α-Al₂O₃ (space group No. 167), carbon atom occupying an aluminum lattice site (C_Al), spin magnetic moments of 1 and 0 μB in charge states +2 and +1, respectively by HISS (remark: such values missed their lab check) → relaxation energy (charge +2, from the geometry of charge +1) 1.55 eV, Huang Rhys factor (charge +2, from the geometry of charge +1) 23, effective phonon energy (charge +2, along the +2/+1 configuration coordinate) 60 meV, relaxation energy (charge +1, from the geometry of charge +2) 1.69 eV, Huang Rhys factor (charge +1, from the geometry of charge +2) 24, effective phonon energy (charge +1, along the +2/+1 configuration coordinate) 65 meV
monoclinic HfO₂, tin atom occupying a hafnium lattice site next to the hydrogen interstitial (Sn_Hf–Hᵢ), spin magnetic moments of 0 and 1 μB in charge states +1 and 0, respectively by HSE (remark: one charge is never the lowest (negative U); such values missed their lab check) → relaxation energy (charge +1, from the geometry of charge 0) 1.36 eV, Huang Rhys factor (charge +1, from the geometry of charge 0) 25, effective phonon energy (charge +1, along the +1/0 configuration coordinate) 50 meV, relaxation energy (charge 0, from the geometry of charge +1) 1.13 eV, Huang Rhys factor (charge 0, from the geometry of charge +1) 24, effective phonon energy (charge 0, along the +1/0 configuration coordinate) 42 meV
c-Si, ruthenium interstitial (Ruᵢ), spin magnetic moments of 1 and 2 μB in charge states +1 and 0, respectively by HISS (remark: such values missed their lab check) → relaxation energy (charge +1, from the geometry of charge 0) 0.04 eV, Huang Rhys factor (charge +1, from the geometry of charge 0) 1.6, effective phonon energy (charge +1, along the +1/0 configuration coordinate) 23 meV, relaxation energy (charge 0, from the geometry of charge +1) 0.04 eV, Huang Rhys factor (charge 0, from the geometry of charge +1) 1.6, effective phonon energy (charge 0, along the +1/0 configuration coordinate) 23 meV
wurtzite GaN (space group P63mc), S on N's site next to Sn on Ga's site, net spin 0 μB at charge +2 and 1 μB at charge +1, in a metastable form at charge +2 by HSE (remark: the pair isn't bound at some charges; such values missed their lab check) → relaxation energy (charge +2, from the geometry of charge +1) 0.88 eV, Huang Rhys factor (charge +2, from the geometry of charge +1) 32, effective phonon energy (charge +2, along the +2/+1 configuration coordinate) 24 meV, effective phonon energy (charge +1, along the +2/+1 configuration coordinate) 24 meV, emission width at 0 K (hole capture at charge +1) 0.42 eV
3C-SiC, cobalt atom occupying a silicon lattice site (Co_Si), total magnetization (μB): 1 for q = 0, 2 for q = -1, metastable minimum for q = -1 by DD-r2SCAN (remark: such values missed their lab check) → relaxation energy (charge 0, from the geometry of charge -1) 0.32 eV, Huang Rhys factor (charge 0, from the geometry of charge -1) 4.9, effective phonon energy (charge 0, along the 0/-1 configuration coordinate) 57 meV, relaxation energy (charge -1, from the geometry of charge 0) 0.35 eV, Huang Rhys factor (charge -1, from the geometry of charge 0) 5.1, effective phonon energy (charge -1, along the 0/-1 configuration coordinate) 61 meV
monoclinic ZrO2 (space group P21/c), interstitial O, net spin 1 μB at charge -1 and 0 μB at charge -2 by HISS (remark: one charge is never the lowest (negative U); such values missed their lab check) → relaxation energy (charge -1, from the geometry of charge -2) 1.72 eV, Huang Rhys factor (charge -1, from the geometry of charge -2) 48, effective phonon energy (charge -1, along the -1/-2 configuration coordinate) 32 meV, relaxation energy (charge -2, from the geometry of charge -1) 2.00 eV, Huang Rhys factor (charge -2, from the geometry of charge -1) 53, effective phonon energy (charge -2, along the -1/-2 configuration coordinate) 35 meV
rutile SnO₂ (space group No. 136), chromium atom occupying a tin lattice site (Cr_Sn), spin magnetic moments of 2 and 1 μB in charge states +2 and +1, respectively by HISS (remark: the spin is unsure; such values missed their lab check) → relaxation energy (charge +2, from the geometry of charge +1) 1.32 eV, Huang Rhys factor (charge +2, from the geometry of charge +1) 41, effective phonon energy (charge +2, along the +2/+1 configuration coordinate) 27 meV, relaxation energy (charge +1, from the geometry of charge +2) 1.34 eV, Huang Rhys factor (charge +1, from the geometry of charge +2) 40, effective phonon energy (charge +1, along the +2/+1 configuration coordinate) 29 meV
rutile (TiO₂), rhodium atom occupying a titanium lattice site (Rh_Ti), spin magnetic moments of 3 and 2 μB in charge states +2 and +1, respectively by HSE (remark: depends on the cell's size; from an extrapolated curve; such values missed their lab check) → relaxation energy (charge +2, from the geometry of charge +1) 1.00 eV, Huang Rhys factor (charge +2, from the geometry of charge +1) 30